Calculations on P substituting for Se (site 5 of 5) in Mo4S3Se5 [P3m1] (20% P) with B3LYP yield a calculated energy of the lowest unoccupied state relative to the highest occupied state of 0.000 eV. With r2SCAN, we obtain for SnTe2 [I41/amd] a DOS within ~0.4 eV of E$_F$ of 0.577 states/eV per atom. Calculations on a Br dopant on a Se site (BrSe) (next to 2 Hf and 1 Ta) in monoclinic TaHfSe$_2$Te$_2$ [Pm] (substitution level 1/8) with PBE+D3(BJ) yield an a-axis lattice constant of 6.325 Å, a b-axis lattice constant of 3.664 Å, a c lattice constant of 6.417 Å, an avg. dopant–NN distance (3 neighbors) of 2.782 Å and a change in average atomic volume of 1.279 %. Calculations on GaAlAsSb [P3m1] with PBE yield an elastic tensor component C$_{33}$ of 119.7 GPa and an elastic tensor component C$_{44}$ of 26.69 GPa. Calculations on an In dopant on a Sn site (InSn) in a sheet of ZnSnS$_2$ (x_In = 11.1%) with PBE+D3(BJ) (remark: doubtful) yield a conduction band minimum below the vacuum level of 5.26 eV. With HSE03, we obtain for a (100)-oriented orthorhombic La$_4$N$_2$S$_3$ surface [Pnnm] (13.6 Å slab) an E$_{vac}$ − E$_{VBM}$ of 3.25 eV. Calculations on the (001) surface of B19 WIr [Pmma] (9.7 Å film) with PBE yield a mean distance to the closest neighbouring atom of 2.708 Å, a slab thickness between the outermost nuclei of 7.814 Å and a min. internuclear distance of 2.690 Å. Calculations on a (11$\bar{2}$0)-oriented rhombohedral ordered Ga$_{0.5}$Al$_{0.5}$Sb surface [R3m] (4.4 Å slab) with LDA yield an E$_{vac}$ − E$_{VBM}$ of 5.13 eV. With r2SCAN, we obtain for the (10-10) surface of NbReSi [P-62m] (11.8 Å film) a work function of 4.53 eV. With PET-OMat-S (machine-learned potential), we obtain for orthorhombic Pt$_2$CoSi$_6$ [Immm] an elastic Debye temperature θ$_D$ of 276.8 K. Calculations on a neutral S-on-Se antisite (site 2 of 2) in Hg6SSe2Te3 [P3m1] (36-atom cell, from the pure elements) with WC (remark: doubtful: it includes the strain energy of another functional's geometry) yield a defect formation energy of 0.06 eV. With PBEsol, we obtain for a neutral Na-site vacancy (VNa) in hexagonal SnCdNa$_2$ [P6$_3$/mmc] (32 atoms per supercell) a mean outward relaxation of the nearest neighbours around the defect of -0.162 Å and a largest displacement magnitude among host-lattice atoms of 0.568 Å.